1. Li2GeTeO6 (R3), V(O)^{0}, in the oxygen-rich limit: hybrid DFT (HSE06) defect formation enthalpy ΔHf 2.5 eV
2. (10-14)-oriented Tl2O3 surface (R-3c): DFT (r2SCAN) E_surf 0.8 J/m^2